When ZnIn2TiO6 (R3) (-4.5% uniaxial strain along [0001]) is calculated with PBEsol, the computed band-gap energy is 2.20 eV.
When Ba$_2$IBr$_3$ (P$\bar{4}$m2) is calculated with PBEsol, the computed band-gap energy is 4.08 eV.
When Zn3Hg3Se2S4 (Cm) is calculated with HISS, the computed band-gap energy is 1.81 eV.
We ran DSH on Cs$_2$SeF$_2$Br$_3$Cl (Fmm2) and found that its computed band-gap energy is 4.02 eV.
We ran GW (G0W0@r2SCAN) on CdZn$_2$Se$_3$ (P3m1) and found that its computed band-gap energy is 1.96 eV.
We ran MN12-SX on VIrSi (F$\bar{4}$3m) and found that its computed band-gap energy is 1.56 eV.
We ran rSCAN on HfPdZn2 (F-43m) and found that its computed band-gap energy is 0.00 eV.
When Sr$_2$PtAl (R3m) (-1% [11$\bar{2}$0] uniaxial strain) is calculated with HISS, the computed band-gap energy is 0.00 eV.